compound, system, method, remark, charge state stable throughout the band gap of amorphous InGaZn4O7 [e]
an O vacancy with added H near the interface of amorphous Al2O3 on amorphous InGaZn4O7, 0.4 Å into the amorphous Al2O3 from interface 2, r²SCAN, one site in one model; shallow levels aren't counted; the passivant doesn't stay bonded at the defect; a nearby site is lower; a lower state of another sort isn't counted; includes a wider rearrangement of the stack, 3